First-principles data

compound	symmetry	case	method	remark	result
ruthenium metal (Ru)	No. 194	B_i-N_i defect pair, 96-site supercell, 3.53 Å apart, sharing 1 host neighbour, B beside 6 Ru, N beside 6 Ru	r²SCAN	not checked against measurements; may not be converged with the cell's size	binding energy Eb (positive values indicate an attractive interaction) -0.082 eV
molybdenum (Mo)	No. 229	Mg_Mo + N_i defect complex, 108-site supercell	RPBE on rescaled r²SCAN geometries	not checked against measurements; the interaction reaches far, so further shells and periodic images may matter	binding energy Eb in the most energetically favorable arrangement identified (positive values indicate attraction) 0.550 eV